Simulation summary

We ran RPBE//r2SCAN+rVV10 on the ligand transfer F* + HCl → Cl* + HF, which hands Cl to a top Al atom (originally bonded to 5 F) on α-AlF$_3$(01$\bar{1}$2) at its fivefold-coordinated site (1.92 nm^2 surface supercell) (remark: r2SCAN+rVV10 missed its lab check on barriers; no saddle was found; the ligand ends on another atom) and found that its activation barrier relative to the adsorbed state is 0.78 eV.

When a C vacancy (charge 0; 6.4 Å into the 4H-SiC from the interface at the Si face (0001) of 4H-SiC; nearest its centre are Si at 1.8 Å, Si at 1.8 Å and Si at 1.9 Å) in a stack of SiO$_2$ on the polar planes of SiC (4H polytype) is calculated with PBEsol on HSE06 geometries (remark: atoms' shifts narrowly missed their lab check; one small model of the interface), the defect-induced C 1s XPS binding energy shift in the initial-state approximation, averaged over the 2 atoms forming the lower-valued of 2 sets located 3.1 Å from the center of the defect is -0.06 eV, the defect-induced ΔE$_B$(C 1s) (initial state, averaged over 3 atoms 3.1 Å from the defect center, higher of 2 distinct values there) is 0.00 eV, the defect-induced C 1s XPS binding energy shift in the initial-state approximation, averaged over the 2 atoms forming the lower-valued of 2 sets located 3.2 Å from the center of the defect is -0.08 eV, the defect-induced C 1s core-level binding energy shift (initial-state approximation, single atom at 3.2 Å from the defect centre, higher-valued of 2 groups there) is -0.04 eV and the initial-state Si 2p binding energy shift due to the defect, for a single atom 3.2 Å from the defect centre is -0.01 eV.

We ran LAK on r2SCAN geometries on a Zn atom (bonded to 4 O; 2.38 Å from the defect) at interstitial H (charge +1; as a hydroxyl; nearest metals Zn at 2.4 Å, Zn at 2.4 Å, Zn at 2.7 Å, In at 2.8 Å and Ga at 2.9 Å) in InGaZnO$_4$ (amorphous, low density, 5.24 g/cm³) (remark: such values missed their lab check; a learned potential made the glass; includes a lasting rearrangement of the glass) and found that its ⁶⁷Zn quadrupole coupling C_Q (eQV_zz/h) is 19.6 MHz.

We ran hybrid DFT (HSE06) on an O vacancy with added F near the interface of amorphous SiO2 on amorphous InGaZnO4 (5.6 Å into the amorphous SiO2 from interface 1) (remark: one site in one model; a lower state of another sort isn't counted; not checked against measurements) and found that its energy gain on capture of a free F atom (positive if bound), Fermi level at the a-InGaZnO$_4$ valence band maximum is 3.47 eV, its fluorine binding energy (positive when bound, relative to the free atom) for a midgap Fermi level in amorphous InGaZnO$_4$ is 4.79 eV and its F binding energy with E$_F$ at the conduction band edge of a-InGaZnO$_4$ (free-atom reference, positive = bound) is 6.10 eV.

When B at the Σ3 (112) coherent twin (symmetric tilt about [1$\bar{1}$0]) in bcc W (number of solute atoms per unit GB area = 1.36 nm⁻²) is calculated with DFT (r2SCAN) (remark: this method missed its lab check), the segregation energy at the most favorable segregation site, referenced to the lowest-energy bulk W site (negative means segregation is favorable) is -1.70 eV.

We ran RPBE//rev-vdW-DF2 on the dissociation step H$_2$(a) → 2 H(a) over Mo(110) with an adlayer of 12.5 NH per nm² (cell cross-section 1.12 nm^2) (remark: it binds differently on the clean surface) and found that its ΔE$_a$,app (covered − clean), with gas-phase reference states is 0.39 eV.

We ran transition-state theory with Eckart tunneling on PW6B95-D3(BJ)//ωB97X-D3(BJ) on the ligand redistribution WBr₅(g) + GeH₄(g) → WHBr₄(g) + GeH₃Br(g) (remark: not checked against measurements; strong spin-orbit coupling is left out) and found that its log10 k$_{HPL}$ at 100 °C (k in cm³/molecule/s) is -22.2, its log10 k$_{HPL}$ at 200 °C (k in cm³/molecule/s) is -20.5, its log10 k$_{HPL}$ at 300 °C (k in cm³/molecule/s) is -19.3 and its log10 k$_{HPL}$ at 400 °C (k in cm³/molecule/s) is -18.4.

When a Zn atom (bonded to 4 O at 1.90 to 2.18 Å) in a-GaZnO (Ga:Zn = 1:1) (quenched, defect-free, sample ID 4) is calculated with r2SCAN with semicore states (remark: such values missed their lab check; a learned potential made the glass), the ⁶⁷Zn quadrupole coupling C_Q (eQV_zz/h) is -34.5 MHz.

When the N-vacancy pair (N$_{\mathrm{B}}$–V$_{\mathrm{B}}$) in h-BN (at the measured lattice, charge -2, spin 1/2, about C1 symmetry, nucleus: B with 3 N at 1.43 to 1.47 Å, 2.46 Å from the atom with the most spin) is calculated with hybrid DFT (HSE06), the boron-11 quadrupole coupling constant (QCC) is 3.47 MHz, the EFG asymmetry parameter η is 0.25 and the Voronoi spin population of the atom is 0.005 electrons.

We ran DD-PBE0 on HSE06 geometries on the Li-S pair (Li$_{\mathrm{Ga}}$–S$_{\mathrm{N}}$) in wurtzite GaN (charge +1, spin 1, about Cs symmetry, nucleus: S with 3 Ga at 2.26 to 2.29 Å and 1 Li at 2.29 Å, part of the defect, 3.13 Å from the atom with the most spin) and found that its ³³S quadrupolar coupling constant C$_Q$ is 4.71 MHz and its Voronoi spin population of the atom is 0.084 electrons.

When the Pt-Na pair (Pt$_{\mathrm{Si}}$–Na$_{\mathrm{i}}$) in diamond cubic Si (charge -1, atom: Si with 3 Si at 2.28 to 2.48 Å, 1 Pt at 2.36 Å and 1 Na at 2.54 Å, 2.4 Å from the defect) is calculated with HSE06 ΔSCF on r2SCAN geometries (remark: such values missed their lab check; the ground state's spin is unsure; one k-point can split like atoms by about 0.3 eV; the frozen core may make Si's shifts 10 to 20% too large), the Si 2p BE shift vs. pristine crystal is -0.54 eV.

When the reaction As (adatom) + P (top layer) → As (top layer) + P (adatom) (incorporation of an adatom) on pristine GaP(110) (slab area 1.25 nm² per cell) is calculated with r2SCAN+rVV10 (remark: not checked against measurements), the energy of incorporation, negative if favored is 0.14 eV.

When MeOH adsorbed on hydroxylated monoclinic ZrO2(-111), with 2.3 terminal OH, 2.3 bridging OH and 2.3 H2O per nm² (molecularly adsorbed at 0.75 per nm²) is calculated with RPBE-D3//r2SCAN+rVV10 (remark: not checked against measurements), the adsorption energy (negative if bound) is -0.90 eV.

When AlMe2(OiPr) adsorbed on hydroxylated monoclinic HfO2(001), with 7.6 bridging OH per nm² (molecularly adsorbed at 0.95 per nm²) is calculated with r2SCAN+rVV10, the distortion energy of the surface on adsorption is 0.76 eV, the energy cost of distorting the adsorbate from its free geometry to its adsorbed geometry is 0.95 eV, the interaction energy of the deformed adsorbate and surface is -4.54 eV and the nonlocal vdW term of the adsorption energy is -0.62 eV.

When a Sn-for-Zr substitution (Sn$_{\mathrm{Zr}}$) in ZrB$_2$ (P6/mmm, No. 191) (chemical potentials bounded by the elemental phases or spontaneous vacancy formation, competing compounds not considered) is calculated with PBEsol on r2SCAN geometries (remark: not checked against measurements; may not be converged with the cell's size), the heat of solution of bulk tin at the Zr-rich limit is 6.50 eV and the heat of solution of bulk tin at the B-rich limit is 3.26 eV.

When an unsupported 1.21-nm-thick nanosheet with (110) faces, made of Rh (Fm$\bar{3}$m, No. 225) (9-atomic-layer slab, ordered H adsorption on the top side at a coverage of 9.8 × 10¹⁴ atoms/cm², conduction along [1$\bar{1}$0] at 300 K) is calculated with PBEsol on rescaled r2SCAN geometries (remark: not checked against measurements; functionals differ widely on its moments), the ballistic conductance normalised to width is 24.5 G₀/nm, the specific ballistic conductance G$_b$/A is 1.58 ×10¹⁵ S/m², the ballistic conductance per unit area normalised by its bulk value is 0.678, the σ/σ$_{bulk}$ (same constant τ) is 0.512 and the G$_{bal}$/G$_{bal}$,clean along the same crystal direction is 0.898.

We ran hybrid DFT (HSE06) on interstitial O atom in the vicinity of the a-Al$_2$O$_3$/a-In$_3$GaZn$_2$O$_8$ interface (in a-In$_3$GaZn$_2$O$_8$ 3.4 Å from interface 2, nearest neighbours 1 In + 1 O + 1 Zn when q = 0, 1 In + 2 Zn when q = -2) (remark: one site in one model; the defect moves or rebonds away from this site; not converged with the cell's size; its depth differs with its charge; this method missed its lab check) and found that its disproportionation energy U_eff for 2 D^q → D^(q+1) + D^(q−1), q = -1 is -1.21 eV.

When an ordered monolayer of the thiol C18H38S (R-SH → RS* + ½ H2, R = octadecyl) on clean Cu(110) single-crystal surface (4.46 molecules/nm², 2 per cell) is calculated with BEEF-vdW on rev-vdW-DF2 geometries (remark: not checked against measurements; without the metal adatoms that real thiolates bind; a thicker slab binds a little more weakly), the reaction energy per molecule relative to the uncoated surface and gas-phase molecules (negative = favorable) is -2.08 eV.

We ran hybrid DFT (HSE06) on the Al-vacancy pair (Al$_{\mathrm{Si}}$–V$_{\mathrm{O}}$) in ZrSiO$_4$ (I4$_1$/amd, No. 141) (most stable geometry for each charge state) (remark: the supercell may bias an open shell's anisotropy; not checked against measurements) and found that its lowest eigenvalue of the elastic dipole tensor in charge state +2, with the Fermi level at the VBM (positive for lattice expansion) is 2.8 eV, its middle principal elastic dipole moment at charge +2, Fermi level at VBM (sign convention: positive expands the crystal) is 4.6 eV and its maximum principal elastic dipole, charge +2, E$_F$ − E$_{VBM}$ = 0 (positive for expansion) is 16.9 eV.

We ran ωB97M-V/C-PCM//B3LYP-D4 on the aqueous cleavage of the Si-As bond of SiF3-AsH2 (a cluster model of arsenic-doped silicon) by water (3 further explicit waters, in pure water, associative path) (remark: this method missed its lab check; the change with temperature is unreliable) and found that its base-10 logarithm of the per-bond Eyring rate (s⁻¹) in neat water at 80 °C is 3.0 and its base-10 logarithm of the per-bond Eyring rate (s⁻¹) in neat water at 160 °C is 3.3.

We ran r2SCAN+rVV10 on a shorted capacitor of tetragonal (P4mm) PbZr0.5Ti0.5O3 (001) between Ni(001) electrodes (16 cation planes thick, ending in (Zr,Ti)O2 below and PbO above, ordered alloy, fcc Ni strained to fit the film, single domain, polarized toward the top interface) (remark: not checked against measurements) and found that its E$_z$ in the film (+z along the out-of-plane polarization) is -1.4 MV/cm.

When the reaction O-H* + Sn(OMe)4 → O-Sn(OMe)3* + MeOH (first ligand exchange) on hydroxylated (010) surface of β-Ga$_2$O$_3$ with terminal and bridging OH densities of 5.8 and 5.8 nm⁻², respectively (periodic surface cell, 1.37 nm²) is calculated with HSE06-D3(BJ)//r2SCAN+rVV10 (remark: r2SCAN+rVV10 missed its lab check on barriers; a higher saddle may lie on the way), the E$_{TS}$ relative to separated reactants is -2.15 eV and the reverse barrier from the adsorbed products is 0.02 eV.

When wurtzite Al$_{0.67}$Sc$_{0.33}$N with Si on 2.08% of the cation sites and C on 2.08% of the anion sites (no applied stress, one quasirandom Al$_{31}$Sc$_{16}$SiCN$_{47}$ supercell, single-domain homogeneous reversal by way of the h-BN-type structure) is calculated with DFT (LDA) (remark: not checked against measurements), the switching barrier E$_b$ is 55.0 meV per formula unit, the end-point energy difference of the switching path (final minus initial) at fixed dopant arrangement is 1.2 meV per formula unit and the half of the polarisation reversal 2P_s along the c-axis is 107.9 μC/cm².

When magnesium replacing silicon at the carbon-core 90° Shockley partial basal dislocation in SiC (P6$_3$mc, No. 186) (4H polytype, Burgers vector 1/3⟨1-100⟩, line along ⟨11-20⟩, glide plane (0001), core structure: glide set, with the double-period reconstruction, one defect per 12.3 Å of line) is calculated with DFT (r2SCAN) (remark: this method missed its lab check in Si), the binding energy to the dislocation (positive = attractive) for a mid-gap Fermi level, charge state -1 at the core and -2 in the bulk is 0.92 eV, the binding energy to the dislocation in charge state 0 (positive = attractive) is 1.82 eV, the binding energy to the dislocation in charge state -1 (positive = attractive) is 1.34 eV and the binding energy to the dislocation in charge state -2 (positive = attractive) is 0.99 eV.